* WCo3Si5 [I-4m2]: r2SCAN+rVV10 formation energy -0.3 eV/atom
* rhombohedral InSc2Al4N7 [R3m]: r2SCAN formation energy -1.4 eV/atom
* tetragonal SrLa2Te2F4 [I4/mmm]: SevenNet-0+D3(BJ) (machine-learned potential) formation energy -3.2 eV/atom
* orthorhombic Sr3ZnO4 [Amm2]: HSE06 (remark: doubtful: two programs disagree under PBEsol) formation energy -2.3 eV/atom
* PtAgSn6 [R-3]: PET-OMat-S (machine-learned potential) formation energy -0.1 eV/atom
* MgZr2Mo [P4/mmm]: r2SCAN formation energy 0.0 eV/atom
* rhombohedral TiNb2WC4 [R3m]: PET-OMAD-S (machine-learned potential) formation energy -0.5 eV/atom
* tetragonal NbO [I-4m2]: PBEsol formation energy -1.6 eV/atom; vs experiment: NbO (Pm-3m): formation enthalpy -405.8 kJ/mol (298 K)
* hexagonal Sc3SnC2 [P6_3/mmc]: HSE06 formation energy -0.6 eV/atom
* monoclinic Cu2HgSiSeS2Te [Cm]: PBEsol+D3 (remark: doubtful: it includes the strain energy of another functional's geometry) formation energy -0.3 eV/atom
* rutile WO2: LDA (remark: doubtful: it includes the strain energy of another functional's geometry) formation energy -2.3 eV/atom; vs experiment: WO2 (P21/c): formation enthalpy -589.5 kJ/mol (298.15 K)
* Te2Se [P63mc], started as P63mc: PET-MAD-S 1.6 (machine-learned potential) (remark: doubtful: it includes the strain energy of another functional's geometry) formation energy 0.0 eV/atom
* MnRh2Al4 [R-3m]: mBEEF (remark: doubtful: it includes the strain energy of another functional's geometry) formation energy -0.9 eV/atom
* hexagonal SiP2O7 [P6_3/m]: MACE-MPA-0 (machine-learned potential) formation energy -2.5 eV/atom
* hexagonal LaCuGe [P6_3/mmc]: r2SCAN formation energy -0.8 eV/atom
* orthorhombic CaLaAuSSe2 [Cmcm]: PBEsol formation energy -1.5 eV/atom
* tetragonal Y3PdAg2 [P4/mmm]: r2SCAN formation energy -0.5 eV/atom
* monoclinic CaCrMoO6 [Cm]: PBEsol formation energy -2.2 eV/atom
* CdSn3Se2Te2 [R3m]: r2SCAN formation energy -0.4 eV/atom
* TaTi5Fe2 [P-4m2]: vdW-DF-cx (remark: doubtful: it includes the strain energy of another functional's geometry) formation energy -0.1 eV/atom
* monoclinic Cu3AuZn [C2/c]: HSE06 formation energy -0.1 eV/atom
* tetragonal Ag8Si [I4/mmm]: vdW-DF (remark: doubtful: it includes the strain energy of another functional's geometry) formation energy 0.2 eV/atom
* PbHgZn2Se4 [P3m1]: PBEsol formation energy -0.4 eV/atom
* tetragonal Ba2SrSn2O7 [I4/mmm]: SevenNet-l3i5 (machine-learned potential) formation energy -2.3 eV/atom
* tetragonal ZrMnRh2 [P4/mmm]: MS-B86bl formation energy -0.7 eV/atom
* Pu2O2Se [P-3m1]: PBEsol formation energy -2.8 eV/atom
* trigonal KIrO2 [P-3m1]: HSE06 formation energy -0.9 eV/atom
* monoclinic Au2CdSiS3Se [Cm]: HSE06 formation energy -0.4 eV/atom
* hexagonal Fe6GaGe2 [P-62m]: MACE-MPA-0 (machine-learned potential) formation energy -0.1 eV/atom
* SBr3 [Cm]: r2SCAN+D3(BJ) formation energy -0.2 eV/atom
* CaCoNiSi2 [Imma]: SCAN (remark: doubtful: it includes the strain energy of another functional's geometry) formation energy -0.6 eV/atom
* monoclinic CrPt5 [Pm]: HSE06 (remark: doubtful: this method may have relaxed the cell to another structure than the given one) formation energy -0.2 eV/atom